- ZrHfSr$_{2}$S$_{5}$O in #8: DFT-LDA formation energy per atom -2.21 eV/atom